Computed values

* the gas-phase reaction TeBr2 + NH3 → TeBr(NH2) + HBr: PBE0-D3(BJ) (remark: not checked against measurements) reaction enthalpy at 298 K 59.1 kJ/mol, ΔS of reaction at T = 298 K and p = 1 bar -2 J/(mol K)
* vapor-phase ligand metathesis of SiCl₄ with SiH₃N(CH₃)₂ giving SiCl₃N(CH₃)₂ and SiH₃Cl: CCSD(T)//ωB97X-D3(BJ) (remark: not checked against measurements) enthalpy of reaction at 298 K -32.9 kJ/mol
* gas-phase reaction Mn(EtCp)2 + HF → Mn(EtCp)F + EtCpH: ωB97M(2)//PBE0-D3(BJ) (remark: not checked against measurements; the functionals disagree widely; far from the other functionals; a ground state's spin is unsure) reaction enthalpy at 298 K 103.7 kJ/mol
* gas-phase reaction CH2CHI → CH2CH + I: RPBE//PBE0-D3(BJ) reaction enthalpy at 298 K 244.4 kJ/mol
* gas-phase reaction SiH3(OiPr) → SiH4 + Me2CO: PBE0-D3(BJ) (remark: not checked against measurements) reaction enthalpy at 298 K 131.0 kJ/mol, ΔS of reaction at T = 298 K and p = 1 bar 142 J/(mol K)
* the gas-phase reaction Ga(NEtMe)3 → Ga(NHMe)(NEtMe)2 + C2H4: ωB97M(2)//PBE0-D3(BJ) (remark: not checked against measurements) reaction enthalpy at 298 K 79.5 kJ/mol
* gas-phase reaction cyclo[CH(SiH3)CHCHCHCH] → Cp + SiH3: RPBE//PBE0-D3(BJ) reaction enthalpy at 298 K 248.8 kJ/mol
* Si(CH₃)₃(N(CH₃)₂) + SiH₂Cl₂ → SiCl(CH₃)₂(N(CH₃)₂) + SiH₂ClCH₃ (gas phase, ligand exchange): PBE0-D3(BJ)//ωB97X-D3(BJ) (remark: not checked against measurements) enthalpy of reaction at 298 K -35.9 kJ/mol